Sr2CaAg9 (R-3m) by r2SCAN -> interband ε2 (0.5 eV) 123, interband ε2 (0.75 eV) 70, interband ε2 (1 eV) 31, interband ε2 (1.25 eV) 20, interband ε2 (1.5 eV) 12, interband ε2 (2 eV) 5.7
orthorhombic CoRu (Pmma) by r2SCAN -> absorption of a small sphere in water (400 to 700 nm) 6.8 μm²/μm³, absorption of a small sphere in water (700 to 1350 nm) 2.3 μm²/μm³
orthorhombic Sr<sub>3</sub>Pd<sub>2</sub>Ag<sub>2</sub>Ge<sub>4</sub> (Immm) by r2SCAN -> electrons per atom (filled shells, Pd 4d) 9.3, band centre from the Fermi level (filled shells, Pd 4d) -3.53 eV, electrons per atom (filled shells, Ag 4d) 9.8, band centre from the Fermi level (filled shells, Ag 4d) -5.36 eV, electrons per atom (filled shells, Ge 4s) 1.6, band centre from the Fermi level (filled shells, Ge 4s) -8.74 eV
orthorhombic Sr<sub>2</sub>Ca<sub>5</sub>Sn<sub>3</sub>N<sub>2</sub> (Cmmm) by r2SCAN -> permittivity at 633 nm (ε1) 9.3, permittivity at 633 nm (ε2) 8.6
rhombohedral K<sub>2</sub>Co(OH)<sub>6</sub> (R-3) by r2SCAN+U -> formation energy -1.3 eV/atom
hexagonal SrBi<sub>4</sub>Si<sub>3</sub>O<sub>13</sub> (P6<sub>3</sub>) by r2SCAN -> mean Bader basin volume (Sr) 16.1 Å³, mean Bader basin volume (Bi) 18.3 Å³, mean Bader basin volume (Si) 2.8 Å³, mean Bader basin volume (O) 15.0 Å³
rhombohedral Zn<sub>3</sub>GaAlSe<sub>6</sub> (R3) by r2SCAN -> elastic constant (C11) 78.0 GPa, elastic constant (C12) 30.4 GPa, elastic constant (C13) 23.2 GPa, elastic constant (C33) 108 GPa, elastic constant (C44) 23.5 GPa, elastic constant (C14) 0.0 GPa
Cs2KInBr6 (P21/c) by r2SCAN+rVV10 -> elastic constant (C46) -0.4 GPa